Computed values

With DFT-r2SCAN, we obtain for vacancy-assisted In migration in TiTaN₂ in I4₁/amd, tetragonal (ordered-alloy cell, substitutional defect at N as a complex with a N monovacancy) a QTAIM charge of In in the ground-state configuration of -0.93 e, a local magnetic moment on In in the most stable configuration of 0 μ_B, a defect relaxation volume in the ground state of 17.9 Å^3, a d_min(In-Ti) in the lowest-energy configuration of 2.36 Å, a d_min(In-Ta) in the lowest-energy configuration of 2.54 Å and a d_min(In-N) in the lowest-energy configuration of 2.87 Å.